Task: estimate the r2SCAN meta-GGA result for W3Pt6CoCu2 in Cmmm.
Answer: ρ 18.32 g cm⁻³, mean nearest-neighbour (NN) spacing 2.694 Å, lattice parameter a 3.917 Å, lattice constant b 11.75 Å, c-axis length 7.516 Å and mean bond length at the Cu site for 12-fold coordination 2.710 Å

Task: estimate the DFT (PBEsol) result for Ag₂CdGeS₃Se in Cm, monoclinic (remark: without LO-TO splitting).
Answer: highest-frequency Γ mode without LO–TO splitting 360 cm^-1

Task: estimate the r2SCAN meta-GGA result for Cr₂Ir in Cmcm, orthorhombic (strained +2.25% in shear between [100] and [010]) (remark: without LO-TO splitting).
Answer: highest-frequency Γ mode without LO–TO splitting 279 cm^-1

Task: estimate the r2SCAN meta-GGA result for Y₂PdAg in P4/mmm, tetragonal ((110) plane strained biaxially by +1%).
Answer: cell volume per atom 22.8 A^3/atom

Task: estimate the PET-MAD-S 1.6 (machine-learned potential) result for MgHgSi₂Sb₄ in I-4, tetragonal.
Answer: lowest ω_opt(Γ) (< 0 if imaginary) 39.16 cm^-1

Task: estimate the HSE06 hybrid DFT result for Ti₂Si₃ in P6₃/mmc, hexagonal.
Answer: calculated band gap 0.00 eV

Task: estimate the r2SCAN meta-GGA result for WC-type MoP ((11-20) plane strained biaxially by -1%).
Answer: electrical resistivity at 300 K 10.7 micro-ohm cm

Task: estimate the optB86b-vdW result for HfTaW₄ in Cmmm, orthorhombic.
Answer: E_f -0.05 eV/atom

Task: estimate the PET-OMAD-S (machine-learned potential) result for NbRhPb in F-43m, cubic.
Answer: E_f -0.16 eV/atom

Task: estimate the HSE06 hybrid DFT result for Zr₂CN in I4₁/amd, tetragonal.
Answer: calculated band gap 0.00 eV

Task: estimate the BLYP result for Hf₄AgN₂S in P-6m2, hexagonal.
Answer: cell volume per atom 16.0 A^3/atom

Task: estimate the evGW0@r2SCAN result for Na₃In₂GaO₆ in P-31m, trigonal.
Answer: calculated band gap 4.25 eV